r2SCAN predicts that TiGaAl (P-6m2) has a ΔH_f of -0.36 eV atom⁻¹.
PBEsol predicts that Hf2Ti4CN3 (C2) has a cell volume per atom of 12.3 Å³ per atom.
MACE-MPA-0 (machine-learned potential) gives HfNbRuZn (I4/mmm) (sheared by +2.25% between the [001] and [110] axes) (remark: doubtful: it relaxed to a cell whose proportions differ from the given one's by over 8%; without LO-TO splitting) a maximum zone-center phonon frequency (no LO-TO splitting) of 200 cm⁻¹.
r2SCAN predicts that YAgSSe (R-3m) has a ΔH_f of -1.48 eV atom⁻¹.